With PBEsol ΔSCF on r2SCAN+rVV10 geometries, we obtain for a C atom (bonded to 3 H and C; one of 2 alike) of intact adsorbed acetone on hydroxyl-covered monoclinic HfO2(-111) with OH densities of 2.3 nm⁻² (terminal) and 2.3 nm⁻² (bridging) (surface coverage 0.76 nm⁻²) (remark: not checked against measurements; a bond of the surface opens) a core-level C 1s binding-energy shift (relative to C bonded to 3 H and C in gaseous acetone) of -1.21 eV.

Calculations on a C atom (bonded to H and 2 C; one of 2 alike) of intact adsorbed aniline on clean Ru(0001) (surface coverage 0.99 nm⁻²) with RPBE ΔSCF on r2SCAN+rVV10 geometries (remark: not checked against measurements) yield a core-level C 1s binding-energy shift (relative to C bonded to H and 2 C in gaseous aniline, 1.39 and 1.39 Å from its heavy neighbours, after adding the adsorbate-free surface's work function) of -0.46 eV.

Calculations on a C atom (in C6H15HfN2; bonded to 3 H and C; 2.5 Å above the adsorbate-free surface's top heavy atom) of the adsorbed product of the step O-Hf(NEtMe)3* → O-Hf(NEtMe)(NMeCHMe)* + HNEtMe (earlier: Hf(NEtMe)4 binds at O-H and loses NEtMe as HNEtMe) on (101)-oriented α-cristobalite SiO2 with a single-silanol surface concentration of 4.9 × 10¹⁴ cm⁻² (surface coverage 0.61 nm⁻²) with HSE06 ΔSCF on r2SCAN+rVV10 geometries (remark: not checked against measurements; the product may have lower forms) yield a core-level C 1s binding-energy shift (relative to C bonded to 3 H and C in gaseous Hf(NEtMe)4) of -0.80 eV.

Calculations on a C atom (in C3H9Si; bonded to 3 H and Si; one of 3 alike) of the adsorbed product of the step Si-H* + SiMe3(NMe2) → Si-SiMe3* + HNMe2 on silicon (100) surface in the 2×1 reconstruction with one hydrogen atom bonded to each dimer atom (surface coverage 0.85 nm⁻²) with HSE06 ΔSCF on r2SCAN+rVV10 geometries (remark: not checked against measurements; the product may have lower forms) yield a core-level C 1s binding-energy shift (relative to C bonded to 3 H and Si in gaseous SiMe3(NMe2)) of -1.04 eV.

With r2SCAN ΔSCF on r2SCAN+rVV10 geometries, we obtain for a C atom (bonded to 3 H and Pt; 4.3 Å above the adsorbate-free surface's top heavy atom; one of 2 alike) of intact adsorbed Pt(MeCp)Me3 on (111) surface of iridium with 25% of its fcc hollows occupied by oxygen in a 2×2 superstructure (surface coverage 0.98 nm⁻²) (remark: not checked against measurements; a charge-transfer final state, so the main line may lie higher) a core-level C 1s binding-energy shift (relative to C bonded to 3 H and Pt in gaseous Pt(MeCp)Me3, after adding the adsorbate-free surface's work function) of 0.43 eV and a final-state (screening) part of the C 1s shift (relative to C bonded to 3 H and Pt in gaseous Pt(MeCp)Me3, after adding the adsorbate-free surface's work function) of -1.43 eV.

Calculations on a C atom (in C7H9Ru; bonded to 3 C and Ru) of the adsorbed product of the step O-H* + Ru(EtCp)2 → O-Ru(EtCp)* + EtCpH on α-Al2O3 (0001) (hydroxylated, bridging OH: 15.3 nm⁻²) (surface coverage 0.73 nm⁻²) with r2SCAN ΔSCF on r2SCAN+rVV10 geometries (remark: not checked against measurements; the product may have lower forms) yield a core-level C 1s binding-energy shift (relative to C bonded to 3 C and Ru in gaseous Ru(EtCp)2) of -1.10 eV, an initial-state part of the C 1s shift (relative to C bonded to 3 C and Ru in gaseous Ru(EtCp)2) of -0.53 eV and a final-state (screening) part of the C 1s shift (relative to C bonded to 3 C and Ru in gaseous Ru(EtCp)2) of -0.57 eV.

Calculations on a C atom (bonded to N and 2 C, and to Mo of the surface; C-N 1.40 Å, C-C 1.41 to 1.45 Å, C-surface Mo 2.19 Å) of intact adsorbed benzotriazole on clean Mo(110) (surface coverage 0.89 nm⁻²) with r2SCAN ΔSCF on r2SCAN+rVV10 geometries (remark: not checked against measurements) yield a core-level C 1s binding-energy shift (relative to C bonded to N and 2 C in gaseous benzotriazole, 1.38, 1.40 and 1.41 Å from its heavy neighbours, after adding the adsorbate-free surface's work function) of -1.12 eV, an initial-state part of the C 1s shift (relative to C bonded to N and 2 C in gaseous benzotriazole, 1.38, 1.40 and 1.41 Å from its heavy neighbours, after adding the adsorbate-free surface's work function) of 1.83 eV and a final-state (screening) part of the C 1s shift (relative to C bonded to N and 2 C in gaseous benzotriazole, 1.38, 1.40 and 1.41 Å from its heavy neighbours, after adding the adsorbate-free surface's work function) of -2.95 eV.